Calculated properties

| Crystal | Symmetry | Functional | Density of states within about 0.2 eV of the Fermi energy [states/eV per atom] |
|---|---|---|---|
| Zr3S4Te2 | C2/m | r²SCAN+D3(BJ) | 0.125 |